DFT results

Eu2CN2Cl2 (space group C2/m) by GGA-PBEsol → Hill shear modulus 19.01 GPa, VRH Young's modulus 50.54 GPa, largest local magnetic moment (spin contribution) 6.645 Bohr magnetons, Poisson's ratio (Voigt–Reuss–Hill average) 0.330, longitudinal wave speed cL in a polycrystal 3.841 km s⁻¹, transverse elastic wave velocity in the polycrystal 1.937 km s⁻¹
Hg6S5Te (space group C2) by Stillinger-Weber (force field) → Hill shear modulus 21.93 GPa, VRH Young's modulus 58.97 GPa, Poisson's ratio (Voigt–Reuss–Hill average) 0.344, longitudinal wave speed cL in a polycrystal 3.437 km s⁻¹, transverse elastic wave velocity in the polycrystal 1.674 km s⁻¹, Debye characteristic temperature from elastic data 188.1 K
BaSrSbI (space group R3m) by rev-vdW-DF2 → Hill shear modulus 14.13 GPa, VRH Young's modulus 35.33 GPa, C11 45.39 GPa, C12 14.06 GPa, C13 15.75 GPa
Pt9FeW2 (space group P4/mmm) by EAM (force field) → Hill shear modulus 48.34 GPa, VRH Young's modulus 135.6 GPa, C11 284.3 GPa, C12 221.7 GPa, C13 207.9 GPa, C33 252.0 GPa
La3CuZrS7 (space group P63) by PET-OMat-S (machine-learned potential) → Hill shear modulus 8.16 GPa, VRH Young's modulus 23.26 GPa, C11 68.14 GPa, C12 44.11 GPa, C13 45.25 GPa, C33 63.53 GPa
GaTa4B (space group P4/mcc) by PET-OMAD-S (machine-learned potential) → Hill shear modulus 113.0 GPa, VRH Young's modulus 284.4 GPa, C11 315.8 GPa, C12 128.3 GPa, C13 138.7 GPa, C33 324.1 GPa
Mn5B2 (space group C2/c) by SevenNet-l3i5 (machine-learned potential) → Hill shear modulus 74.79 GPa, VRH Young's modulus 204.8 GPa, Poisson's ratio (Voigt–Reuss–Hill average) 0.369, longitudinal wave speed cL in a polycrystal 6.944 km s⁻¹, transverse elastic wave velocity in the polycrystal 3.162 km s⁻¹, Debye characteristic temperature from elastic data 502.9 K
V2Ti2CN3 (space group Cmmm) by MACE-MPA-0 (machine-learned potential) → Hill shear modulus 149.4 GPa, VRH Young's modulus 380.1 GPa, Poisson's ratio (Voigt–Reuss–Hill average) 0.273, longitudinal wave speed cL in a polycrystal 9.140 km s⁻¹, transverse elastic wave velocity in the polycrystal 5.111 km s⁻¹, Debye characteristic temperature from elastic data 810.3 K